Within DFT (r2SCAN), YAgW2O8 (space group C2/m, No. 12) is found to have a square root of the a-axis mean-square displacement of Ag at 298 K of 0.129 Å, an rms vibrational amplitude of Ag in the b direction at 298 K of 0.245 Å, an rms thermal displacement of Ag atoms parallel to c at 298 K of 0.121 Å, a square root of the a-axis mean-square displacement of Y at 298 K of 0.070 Å, an rms vibrational amplitude of Y in the b direction at 298 K of 0.076 Å and an rms thermal displacement of Y atoms parallel to c at 298 K of 0.076 Å.

Within r2SCAN+rVV10, GeSiSe3 (space group C2/m, No. 12) is found to have a square root of the a-axis mean-square displacement of Se at 298 K of 0.122 Å, an rms vibrational amplitude of Se in the b direction at 298 K of 0.112 Å and an rms thermal displacement of Se atoms parallel to c at 298 K of 0.140 Å.

AuAl5Te8 (space group P-42m) was studied in r2SCAN+rVV10, where its rms thermal displacement of Au atoms parallel to c at 298 K equals 0.200 Å, its root-mean-square displacement of gold perpendicular to the c axis at 298 K equals 0.180 Å, its rms thermal displacement of Al atoms parallel to c at 298 K equals 0.117 Å, its root-mean-square displacement of aluminum perpendicular to the c axis at 298 K equals 0.113 Å, its rms thermal displacement of Te atoms parallel to c at 298 K equals 0.111 Å and its root-mean-square displacement of tellurium perpendicular to the c axis at 298 K equals 0.117 Å.

Within r2SCAN+U, brannerite-type MnV2O6 (space group C2/m) is found to have a square root of the a-axis mean-square displacement of Mn at 298 K of 0.094 Å, an rms vibrational amplitude of Mn in the b direction at 298 K of 0.090 Å, an rms thermal displacement of Mn atoms parallel to c at 298 K of 0.082 Å, a square root of the a-axis mean-square displacement of V at 298 K of 0.073 Å, an rms vibrational amplitude of V in the b direction at 298 K of 0.061 Å and an rms thermal displacement of V atoms parallel to c at 298 K of 0.070 Å.

Mg5CoO6 (space group C2/m) was studied in r2SCAN+U, where its square root of the a-axis mean-square displacement of Mg at 298 K equals 0.064 Å, its rms vibrational amplitude of Mg in the b direction at 298 K equals 0.064 Å, its rms thermal displacement of Mg atoms parallel to c at 298 K equals 0.064 Å, its square root of the a-axis mean-square displacement of Co at 298 K equals 0.062 Å, its rms vibrational amplitude of Co in the b direction at 298 K equals 0.059 Å and its rms thermal displacement of Co atoms parallel to c at 298 K equals 0.060 Å.

RuIrO4 (space group I41md, No. 109) was studied in DFT (r2SCAN), where its rms thermal displacement of Ru atoms parallel to c at 298 K equals 0.042 Å, its root-mean-square displacement of ruthenium perpendicular to the c axis at 298 K equals 0.047 Å, its rms thermal displacement of Ir atoms parallel to c at 298 K equals 0.040 Å, its root-mean-square displacement of iridium perpendicular to the c axis at 298 K equals 0.044 Å, its rms thermal displacement of O atoms parallel to c at 298 K equals 0.056 Å and its root-mean-square displacement of oxygen perpendicular to the c axis at 298 K equals 0.065 Å.

BiGaCrO6 (space group P42nm, No. 102) was studied in DFT (r2SCAN), where its rms thermal displacement of Bi atoms parallel to c at 298 K equals 0.052 Å, its root-mean-square displacement of bismuth perpendicular to the c axis at 298 K equals 0.062 Å, its rms thermal displacement of Ga atoms parallel to c at 298 K equals 0.057 Å, its root-mean-square displacement of gallium perpendicular to the c axis at 298 K equals 0.068 Å, its rms thermal displacement of Cr atoms parallel to c at 298 K equals 0.053 Å and its root-mean-square displacement of chromium perpendicular to the c axis at 298 K equals 0.061 Å.

BaAl2Se4 (space group Cccm, No. 66) was studied in r2SCAN+rVV10, where its square root of the a-axis mean-square displacement of Se at 298 K equals 0.102 Å, its rms vibrational amplitude of Se in the b direction at 298 K equals 0.115 Å and its rms thermal displacement of Se atoms parallel to c at 298 K equals 0.114 Å.

FeGaIrO6 (space group P-31c, No. 163) was studied in r2SCAN+U, where its rms thermal displacement of O atoms parallel to c at 298 K equals 0.075 Å and its root-mean-square displacement of oxygen perpendicular to the c axis at 298 K equals 0.068 Å.

stillwellite-type SrBPO5 was studied in DFT (r2SCAN), where its rms thermal displacement of O atoms parallel to c at 298 K equals 0.095 Å and its root-mean-square displacement of oxygen perpendicular to the c axis at 298 K equals 0.099 Å.

Within r2SCAN+U, Mn3B7O13F (space group R3c) is found to have an rms thermal displacement of F atoms parallel to c at 298 K of 0.122 Å and a root-mean-square displacement of fluorine perpendicular to the c axis at 298 K of 0.093 Å.

CoAsS (space group Pca21, No. 29) was studied in DFT (r2SCAN), where its square root of the a-axis mean-square displacement of Co at 298 K equals 0.054 Å, its rms vibrational amplitude of Co in the b direction at 298 K equals 0.053 Å, its rms thermal displacement of Co atoms parallel to c at 298 K equals 0.054 Å, its square root of the a-axis mean-square displacement of As at 298 K equals 0.057 Å, its rms vibrational amplitude of As in the b direction at 298 K equals 0.057 Å and its rms thermal displacement of As atoms parallel to c at 298 K equals 0.057 Å.

La3CuO6 (space group P2/m, No. 10) was studied in DFT (r2SCAN), where its square root of the a-axis mean-square displacement of O at 298 K equals 0.088 Å, its rms vibrational amplitude of O in the b direction at 298 K equals 0.080 Å and its rms thermal displacement of O atoms parallel to c at 298 K equals 0.091 Å.

parakeldyshite (Na2ZrSi2O7) was studied in DFT (r2SCAN), where its square root of the a-axis mean-square displacement of Na at 298 K equals 0.138 Å, its rms vibrational amplitude of Na in the b direction at 298 K equals 0.140 Å, its rms thermal displacement of Na atoms parallel to c at 298 K equals 0.131 Å, its square root of the a-axis mean-square displacement of Zr at 298 K equals 0.064 Å, its rms vibrational amplitude of Zr in the b direction at 298 K equals 0.067 Å and its rms thermal displacement of Zr atoms parallel to c at 298 K equals 0.068 Å.

Within DFT (r2SCAN), KBC4N4 (space group I41/a, No. 88) is found to have an rms thermal displacement of N atoms parallel to c at 298 K of 0.212 Å and a root-mean-square displacement of nitrogen perpendicular to the c axis at 298 K of 0.199 Å.

Within DFT (r2SCAN), SrAgScSe2S (space group Cmcm, No. 63) is found to have a square root of the a-axis mean-square displacement of Sc at 298 K of 0.092 Å, an rms vibrational amplitude of Sc in the b direction at 298 K of 0.117 Å, an rms thermal displacement of Sc atoms parallel to c at 298 K of 0.125 Å, a square root of the a-axis mean-square displacement of Se at 298 K of 0.102 Å, an rms vibrational amplitude of Se in the b direction at 298 K of 0.099 Å and an rms thermal displacement of Se atoms parallel to c at 298 K of 0.097 Å.

SrV10O15 (space group Cmce, No. 64) was studied in r2SCAN+U, where its square root of the a-axis mean-square displacement of O at 298 K equals 0.069 Å, its rms vibrational amplitude of O in the b direction at 298 K equals 0.070 Å and its rms thermal displacement of O atoms parallel to c at 298 K equals 0.071 Å.

Hf2ZrNi4As4 (space group Pm, No. 6) was studied in DFT (r2SCAN), where its square root of the a-axis mean-square displacement of Hf at 298 K equals 0.067 Å, its rms vibrational amplitude of Hf in the b direction at 298 K equals 0.067 Å, its rms thermal displacement of Hf atoms parallel to c at 298 K equals 0.063 Å, its square root of the a-axis mean-square displacement of Zr at 298 K equals 0.060 Å, its rms vibrational amplitude of Zr in the b direction at 298 K equals 0.066 Å and its rms thermal displacement of Zr atoms parallel to c at 298 K equals 0.068 Å.

Rb2Sn(IO3)6 (space group R-3, No. 148) was studied in DFT (r2SCAN), where its rms thermal displacement of O atoms parallel to c at 298 K equals 0.130 Å and its root-mean-square displacement of oxygen perpendicular to the c axis at 298 K equals 0.130 Å.

C4H10N2O10Zn (space group C2/c, No. 15) was studied in r2SCAN+rVV10, where its square root of the a-axis mean-square displacement of Zn at 298 K equals 0.138 Å, its rms vibrational amplitude of Zn in the b direction at 298 K equals 0.135 Å, its rms thermal displacement of Zn atoms parallel to c at 298 K equals 0.131 Å, its square root of the a-axis mean-square displacement of C at 298 K equals 0.137 Å, its rms vibrational amplitude of C in the b direction at 298 K equals 0.153 Å and its rms thermal displacement of C atoms parallel to c at 298 K equals 0.137 Å.

Sr2CdZnO2S2 (space group P3m1, No. 156) was studied in DFT (r2SCAN), where its rms thermal displacement of O atoms parallel to c at 298 K equals 0.096 Å, its root-mean-square displacement of oxygen perpendicular to the c axis at 298 K equals 0.099 Å, its rms thermal displacement of S atoms parallel to c at 298 K equals 0.107 Å and its root-mean-square displacement of sulfur perpendicular to the c axis at 298 K equals 0.094 Å.

Within DFT (r2SCAN), SrPtO3 (space group Cmcm, No. 63) is found to have a square root of the a-axis mean-square displacement of Sr at 298 K of 0.064 Å, an rms vibrational amplitude of Sr in the b direction at 298 K of 0.074 Å, an rms thermal displacement of Sr atoms parallel to c at 298 K of 0.072 Å, a square root of the a-axis mean-square displacement of Pt at 298 K of 0.046 Å, an rms vibrational amplitude of Pt in the b direction at 298 K of 0.055 Å and an rms thermal displacement of Pt atoms parallel to c at 298 K of 0.051 Å.

Within r2SCAN+rVV10, InGeTe3 (space group P-31m, No. 162) is found to have an rms thermal displacement of In atoms parallel to c at 298 K of 0.173 Å, a root-mean-square displacement of indium perpendicular to the c axis at 298 K of 0.121 Å, an rms thermal displacement of Ge atoms parallel to c at 298 K of 0.144 Å, a root-mean-square displacement of germanium perpendicular to the c axis at 298 K of 0.103 Å, an rms thermal displacement of Te atoms parallel to c at 298 K of 0.141 Å and a root-mean-square displacement of tellurium perpendicular to the c axis at 298 K of 0.116 Å.

Within DFT (r2SCAN), CuZn2F8 (space group C2/m, No. 12) is found to have a square root of the a-axis mean-square displacement of Cu at 298 K of 0.087 Å, an rms vibrational amplitude of Cu in the b direction at 298 K of 0.072 Å, an rms thermal displacement of Cu atoms parallel to c at 298 K of 0.097 Å, a square root of the a-axis mean-square displacement of Zn at 298 K of 0.093 Å, an rms vibrational amplitude of Zn in the b direction at 298 K of 0.082 Å and an rms thermal displacement of Zn atoms parallel to c at 298 K of 0.126 Å.

Within DFT (r2SCAN), AgMg2GaS4 (space group I-42m, No. 121) is found to have an rms thermal displacement of Ag atoms parallel to c at 298 K of 0.174 Å, a root-mean-square displacement of silver perpendicular to the c axis at 298 K of 0.148 Å, an rms thermal displacement of Mg atoms parallel to c at 298 K of 0.118 Å, a root-mean-square displacement of magnesium perpendicular to the c axis at 298 K of 0.113 Å, an rms thermal displacement of Ga atoms parallel to c at 298 K of 0.099 Å and a root-mean-square displacement of gallium perpendicular to the c axis at 298 K of 0.101 Å.

Within DFT (r2SCAN), ZnTe6O13 (space group R-3, No. 148) is found to have an rms thermal displacement of Zn atoms parallel to c at 298 K of 0.097 Å, a root-mean-square displacement of zinc perpendicular to the c axis at 298 K of 0.099 Å, an rms thermal displacement of Te atoms parallel to c at 298 K of 0.083 Å, a root-mean-square displacement of tellurium perpendicular to the c axis at 298 K of 0.096 Å, an rms thermal displacement of O atoms parallel to c at 298 K of 0.106 Å and a root-mean-square displacement of oxygen perpendicular to the c axis at 298 K of 0.111 Å.

ordered HfSe1.5S0.5 (space group P-3m1, No. 164) was studied in r2SCAN+rVV10, where its rms thermal displacement of Hf atoms parallel to c at 298 K equals 0.120 Å, its root-mean-square displacement of hafnium perpendicular to the c axis at 298 K equals 0.080 Å, its rms thermal displacement of Se atoms parallel to c at 298 K equals 0.098 Å, its root-mean-square displacement of selenium perpendicular to the c axis at 298 K equals 0.088 Å, its rms thermal displacement of S atoms parallel to c at 298 K equals 0.102 Å and its root-mean-square displacement of sulfur perpendicular to the c axis at 298 K equals 0.087 Å.

Ba2CaF8 (space group Cm, No. 8) was studied in DFT (r2SCAN), where its square root of the a-axis mean-square displacement of Ba at 298 K equals 0.102 Å, its rms vibrational amplitude of Ba in the b direction at 298 K equals 0.099 Å, its rms thermal displacement of Ba atoms parallel to c at 298 K equals 0.097 Å, its square root of the a-axis mean-square displacement of Ca at 298 K equals 0.098 Å, its rms vibrational amplitude of Ca in the b direction at 298 K equals 0.099 Å and its rms thermal displacement of Ca atoms parallel to c at 298 K equals 0.122 Å.

Within DFT (r2SCAN), chalcopyrite InGaP2 (space group I-42d) is found to have an rms thermal displacement of In atoms parallel to c at 298 K of 0.095 Å, a root-mean-square displacement of indium perpendicular to the c axis at 298 K of 0.092 Å, an rms thermal displacement of Ga atoms parallel to c at 298 K of 0.087 Å, a root-mean-square displacement of gallium perpendicular to the c axis at 298 K of 0.089 Å, an rms thermal displacement of P atoms parallel to c at 298 K of 0.085 Å and a root-mean-square displacement of phosphorus perpendicular to the c axis at 298 K of 0.085 Å.

Mg2CdO3 (space group Cc, No. 9) was studied in DFT (r2SCAN), where its square root of the a-axis mean-square displacement of O at 298 K equals 0.087 Å, its rms vibrational amplitude of O in the b direction at 298 K equals 0.086 Å and its rms thermal displacement of O atoms parallel to c at 298 K equals 0.090 Å.

Within DFT (r2SCAN), Ca4GeN4 (space group P21/c, No. 14) is found to have a square root of the a-axis mean-square displacement of Ca at 298 K of 0.087 Å, an rms vibrational amplitude of Ca in the b direction at 298 K of 0.080 Å, an rms thermal displacement of Ca atoms parallel to c at 298 K of 0.084 Å, a square root of the a-axis mean-square displacement of Ge at 298 K of 0.062 Å, an rms vibrational amplitude of Ge in the b direction at 298 K of 0.065 Å and an rms thermal displacement of Ge atoms parallel to c at 298 K of 0.066 Å.

Ca6Se5S (space group C2/m, No. 12) was studied in r2SCAN+rVV10, where its square root of the a-axis mean-square displacement of S at 298 K equals 0.091 Å, its rms vibrational amplitude of S in the b direction at 298 K equals 0.091 Å and its rms thermal displacement of S atoms parallel to c at 298 K equals 0.091 Å.